Computed values

| Crystal | Space group | Method | Remark | ΔEf [eV atom⁻¹] | experiment |
|---|---|---|---|---|---|
| Mg3ZnS4 | P3m1 | TPSS | doubtful: it includes the strain energy of another functional's geometry | -1.3 | - |
| BaSrSn₂Se₆ | Imm2 | PBEsol+D3(BJ) | doubtful: it includes the strain energy of another functional's geometry | -0.9 | - |
| Ge₅Si₇ | P3m1 | r²SCAN | - | 0.0 | - |
| ordered Sn₀.₃₁₂₅Ge₀.₃₁₂₅Si₀.₃₇₅ | Cm | PBE | doubtful: it includes the strain energy of another functional's geometry | 0.2 | - |
| CdCuW₂O₈ | P2 | LDA | - | -2.0 | - |
| Ni₂P₂S₃Se₃ | R3 | r²SCAN | doubtful: it includes the strain energy of another functional's geometry | -0.3 | - |
| tetragonal SrHfO3 | I4/mcm | WC | - | -3.6 | SrHfO3 (monoclinic): formation enthalpy -1783.6 kJ/mol, or -3.6972 eV/atom (298 K) |
| GeTaCSn | Pmm2 | PBEsol | - | 0.6 | - |
| Be₃Cd₂Zn₂Se₇ | R3m | r²SCAN | doubtful: it includes the strain energy of another functional's geometry | -0.8 | - |
| Au₃Sn | P-6m2 | PBE | doubtful: it includes the strain energy of another functional's geometry | 0.1 | - |
| LiAsF₆ | R-3 | r2SCAN+rVV10+SOC | - | -2.5 | - |
| DyNiSb | F-43m | r²SCAN | - | -0.8 | - |
| WNi₂Cu | Fm-3m | PBEsol | - | 0.1 | - |
| CoP | P6₃/mmc | PBEsol | - | -0.6 | CoP (Pnma): formation enthalpy -35 kcal/mol, or -0.759 eV/atom (298 K) |
| NbMo₂WS₈ | P-6m2 | rVV10 | doubtful: it includes the strain energy of another functional's geometry | -1.0 | - |
| MgGaAlSe₄ | I-4 | r²SCAN | - | -1.1 | - |
| GeSb2Se2Te2 | Imm2 | RPBE | doubtful: it includes the strain energy of another functional's geometry | -0.1 | - |
| CoAgCu₄ | R-3m | r²SCAN | doubtful: it includes the strain energy of another functional's geometry | 0.6 | - |
| LiPdSi₂ | Cmcm | PET-OMat-S (machine-learned potential) | - | -0.3 | - |
| Ge₂SbInTe₅ | P3m1 | rVV10 | - | -0.1 | - |
| ScGa₂AlO₆ | Cm | LDA | doubtful: it includes the strain energy of another functional's geometry | -2.8 | - |
| TiLuAl₂O₆ | P4/mmm | SevenNet-0 (machine-learned potential) | - | -2.7 | - |
| rock salt InSe | Fm-3m | PBEsol | - | -0.4 | InSe (phase not stated): formation enthalpy -118 kJ/mol (298.15 K) |
| Pb₂ZrTiO₆ | Pmm2 | PBE | - | -2.4 | - |